DFT results

crystal; symmetry; system; method; remark; lowest optical phonon at the zone centre (negative if imaginary) [cm⁻¹]; mean electronic relative permittivity; long-wavelength refractive index (mean over directions)
hexagonal barium nickelate; P63mc; -1.5% uniaxial strain along [11-20]; DFT (r2SCAN); doubtful; 33.28; 5.596; 2.365